Simulation summary

1. a free-standing (101) film of 6 cation layers cut from tetragonal (P42/nmc) HfO2, indexed on a 3.6 × 3.6 × 5.2 Å cell, bare, doped with 1 Ti for Hf per 45 Å² cell, dopants in the second cation layer: PBEsol on r2SCAN+rVV10 geometries (remark: the same calculation in r2SCAN+rVV10 missed its lab check; the doped film is only metastable) titanium segregation energy E$_{seg}$ (zero at mid-film, negative = more stable) -0.083 eV per Ti
2. a free-standing (001) film of 6 cation layers cut from polar orthorhombic (Pca21) ZrO2, polar axis c, 1×2 cell, with 2 × (OH⁻ added on the positive face and H⁺ added on the negative face), doped with 1 Ti for Zr per 53 Å² cell, dopants in the outermost cation layer at the polarization's positive face: r2SCAN+rVV10 (remark: this method missed its lab check) titanium segregation energy E$_{seg}$ (zero at mid-film, negative = more stable) -0.950 eV per Ti
3. free-standing (001) slab of polar orthorhombic (Pca21) Hf$_{0.5}$Zr$_{0.5}$O$_2$ with 6 cation layers, polar axis c, Hf and Zr in alternate planes, 1×2 cell, with 2 × (OH⁻ added on the positive face and H⁺ added on the negative face), doped with 1 Ti for Hf per 53 Å² cell, dopants in the outermost cation layer at the polarization's positive face: one-shot HSE06 on r2SCAN+rVV10 orbitals and geometries (remark: the same calculation in r2SCAN+rVV10 missed its lab check) titanium segregation energy E$_{seg}$ (zero at mid-film, negative = more stable) -0.929 eV per Ti